{"compound": "4H-SnS2", "space_group": "#186", "system": "2D sheet, 1L nanosheet", "method": "PBE+D2", "IP [eV]": 6.8, "experiment": "SnS2 (P-3m1): ionisation energy 6.44 eV (single crystal, 300 K, slight surface contamination, possible band bending, XPS)"}
{"compound": "Ge2SiN4(010) slab", "space_group": "#11", "system": "film thickness 6.1 Å", "method": "PBE", "IP [eV]": 6.2}
{"compound": "Zn3Hg2S4Se(010) slab", "space_group": "#44", "system": "film thickness 5.9 Å", "method": "r2SCAN+D4", "IP [eV]": 5.5}
{"compound": "epsilon-InSe", "system": "2D sheet, thickness of 2 layers", "method": "PBE+D3(BJ)", "IP [eV]": 5.6}